RbCOF₃ (rubidium trifluoromethanolate) [P2₁/c] by r2SCAN meta-GGA => θ_D from the mean sound velocity 190.8 K
ordered In₀.₅Al₀.₅N [P3m1] by GGA-PBE => θ_D from the mean sound velocity 528.6 K
SrPbSe₂ [R3̄m] by GGA-PBEsol => θ_D from the mean sound velocity 223.1 K
4H-Si [P63/mmc] by GGA-PBEsol => θ_D from the mean sound velocity 621.4 K; vs experiment: Si (Fd-3m): Debye temperature 625 K (approximate value)